DFT results

We ran r2SCAN+rVV10 on Sr2PdAs2 (C2/m) and found that its minimum Pd–As interatomic distance is 2.45 Å and its minimum Sr–As interatomic distance is 3.16 Å.